At the r²SCAN level, CuCrTiS4 (space group Cm, #8) shows an E_f of -1.07 eV/atom.
At the r²SCAN level, Sc3Ni7Ga2 (space group R-3m, #166) shows an E_f of -0.51 eV/atom.
According to r²SCAN, BaSrAu2In2 (space group P-3m1) has an E_f of -0.68 eV/atom.
According to r²SCAN, Ti3Nb2In2 (space group C2/m, #12) has an E_f of -0.14 eV/atom.
According to r²SCAN, CaY4 (space group I4/m, #87) has an E_f of 0.12 eV/atom.
At the r²SCAN level, NaSnVO5 (space group C2/c, #15) shows an E_f of -2.24 eV/atom.
According to r²SCAN, Ta2Se2S (space group P2_1/m, #11) has an E_f of -0.97 eV/atom.
At the r2SCAN+rVV10 level, C12H18Cl4N4Zn (space group P-1, #2) shows an E_f of -0.33 eV/atom.
According to r²SCAN, ScMgZnGa (space group F-43m, #216) has an E_f of -0.38 eV/atom.
According to r2SCAN+rVV10, TlSbH2Cl8 (space group P-1) has an E_f of -0.89 eV/atom.
At the r2SCAN+rVV10 level, Cd2InBi5 (space group Cm, #8) shows an E_f of 0.10 eV/atom.
According to r2SCAN+rVV10, C14H13NO3S (space group P-1, #2) has an E_f of -0.18 eV/atom.
According to r²SCAN, RaBi2Nb2O9 (space group Fmm2, #42) has an E_f of -2.42 eV/atom.
According to r2SCAN+rVV10, Zn(O2)Cl2 (space group P-1, #2) has an E_f of -0.86 eV/atom.
At the r²SCAN level, Hf5S8 (space group C2/m, #12) shows an E_f of -1.75 eV/atom.
According to r2SCAN+rVV10, Ag6BiCl12 (space group R-3, #148) has an E_f of -0.70 eV/atom.
According to r²SCAN, Sr2Ag3Zn4Sn (space group P-4m2) has an E_f of -0.26 eV/atom.
According to r2SCAN+rVV10, C4H3Cl4O4Rb (space group P-1) has an E_f of -0.87 eV/atom.
According to r2SCAN+U, SrFePoO6 (space group C2, #5) has an E_f of -1.57 eV/atom.
According to r²SCAN, Ca3RhSn3 (space group C2/m, #12) has an E_f of -0.75 eV/atom.
At the r²SCAN level, Tb2Ni12As7 (space group P-6, #174) shows an E_f of -0.56 eV/atom.
At the r²SCAN level, Ba3Mg7Au4 (space group C2/m) shows an E_f of -0.47 eV/atom.
At the r2SCAN+rVV10 level, Cs2BaHgSb2 (space group Pmc2_1, #26) shows an E_f of -0.75 eV/atom.
According to r2SCAN+rVV10, RbAmS2 (space group P6_3/mmc, #194) has an E_f of -1.88 eV/atom.